* AuIn₂ (space group Fm3̄m, No. 225), r²SCAN geometry: PBEsol + Boltzmann transport with a constant relaxation time (remark: the same calculation in r2SCAN missed its lab check on Hall coefficients for a constant mean free path) normal Hall coefficient at 295 K (low field, negative for n-type conduction) 0.752 ×10⁻¹⁰ m³/C
* adsorbate-free (111) surface of CoSi₂ with Si/Co/Si as its top three atomic layers, Cl atom (in Cl3Zr; bonded to Zr) of reacted ZrCl4 (split into Cl3Zr (on Co and Si) and Cl (on Co and Si)), surface coverage 0.91 nm⁻²: r²SCAN+rVV10 (remark: other products may be lower) length of the Cl–Zr bond 2.35 Å, vertical distance above the highest heavy atom of the adsorbate-free surface 3.6 Å
* non-crystalline In–Ga–Zn oxide with [In]:[Ga]:[Zn] = 3:1:2, O atom (bonded to 2 In and 2 Zn at 2.04 to 2.19 Å), quenched structure 6, no defects: r²SCAN with semicore states (remark: such values missed their lab check; a learned potential made the glass) ¹⁷O quadrupolar coupling constant C_Q -3.90 MHz
* amorphous In-Ga-Zn oxide (In:Ga:Zn = 2:1:1), H atom (neighbours In at 1.78 Å (which has 4 O), Zn at 1.88 Å (4 O); nearest O at 2.52 and 2.63 Å) at an O vacancy holding one H (charge -1; as H on metal; the missing O was bonded to 3 In and 1 Zn; nearest metals In at 2.0 Å, In at 2.1 Å, Zn at 2.3 Å, In at 2.5 Å and Zn at 3.3 Å): LAK on r²SCAN geometries (remark: such values missed their lab check, which had only other elements; a learned potential made the glass; it may ionize in a larger cell; metals trap two of the electrons, and in HSE06 such forms are almost never as stable as charge +1; includes a lasting rearrangement of the glass) C_Q (e²qQ/h) of ²H 0.055 MHz, EFG asymmetry parameter η 0.26